Computed values

compound & space group & system & functional & remark & result \\
\hline
CuAl & C2/m & Mg on Cu's site, the 2a Cu site, cell with β = 125° & r2SCAN + defect scattering theory & not checked against measurements; may not be converged with the cell's size & residual resistivity in the dilute limit (averaged over directions) 2.56 μΩ cm per at.%; residual resistivity in the dilute limit (along a) 2.86 μΩ cm per at.%; residual resistivity in the dilute limit (along b) 2.19 μΩ cm per at.%; residual resistivity in the dilute limit (along c) 2.48 μΩ cm per at.% \\
HBr* → Br* + H* on Al-terminated γ-TiAl(110) & - & - & rev-vdW-DF2 & not checked against measurements & reaction energy (each species adsorbed separately) -1.72 eV \\
V_O defect in the interface region of a-HfO$_2$ on a-InGa$_3$Zn$_2$O$_8$ & - & within non-crystalline HfO$_2$, 5.8 Å from interface no. 1 & r²SCAN & one site in one model; shallow levels aren't counted; a lower structure may be missing & stable charge across the gap of amorphous InGa3Zn2O8 2 e \\
wurtzite ZnO & P63mc & C on O's site, charge -1, spin 1/2, about C1 symmetry, nucleus: Zn with 1 C at 1.95 Å and 3 O at 1.98 to 2.04 Å, 1.95 Å from the atom with the most spin & PBEsol on HSE06 geometries & rough, as it's sensitive to the k-mesh; the isotropic part lacks core polarization & isotropic ⁶⁷Zn hyperfine coupling a 15.5 MHz; axial ⁶⁷Zn hyperfine coupling b (A∥ = a + 2b) 5.21 MHz \\